Formula  Symmetry  System  Method  Density of states within about 0.4 eV of the Fermi level [states/eV per atom]
intermetallic Sr$_2$InSn  P2$_1$/m  $\mathrm{Hf_{Sr}}$ defect (next to 4 In and 3 Sn), sublattice concentration 1/16  SOGGA  0.566